DFT results

HSE06 hybrid DFT predicts that interstitial W in wurtzite GaN in #186 (charge +2, spin 1, about Cs symmetry, nucleus: Ga with 4 N at 1.89 to 2.05 Å and 1 Ga at 2.62 Å, 3.25 Å from the atom with the most spin, mean of 2 alike) has a ⁶⁹Ga quadrupolar coupling constant C_Q of -28.8 MHz, an EFG asymmetry parameter η of 0.84, a spin-up minus spin-down electron count in the atom's Voronoi cell of 0.006 electrons, a s-orbital spin population in the atom's PAW sphere of 0.003 electrons, a spin-up minus spin-down p occupation in the atom's PAW sphere of 0.004 electrons and a N_d↑ − N_d↓ in the atom's PAW sphere of -0.001 electrons.
PBEsol on HSE06 geometries gives the complex formed by a Li-on-Ga substitution and a Sn-on-Ga substitution in beta-Ga₂O₃ (charge +1, spin 1, on the Ga site with 4 O at a mean 1.84 Å and the Ga site with 6 O at a mean 2.00 Å, about Cs symmetry, nucleus: Ga with 4 O at 1.81 to 1.89 Å, 1.89 Å from the atom with the most spin, mean of 2 alike) (remark: the sign means little, as η is near 1) a ⁶⁹Ga quadrupolar coupling constant C_Q of 17.4 MHz.